Simulation summary

r2SCAN+D3(BJ)-ATM predicts that Cs4H4SeS3 (No. 8) (remark: doubtful: it includes the strain energy of another functional's geometry) has an energy of mixing from CsHS and CsHSe in the P21/m structure of 1.781 meV/atom.
AM05 gives Cs2H2SeS (No. 6) an energy of mixing from CsHS and CsHSe in the P21/m structure of 2.664 meV/atom.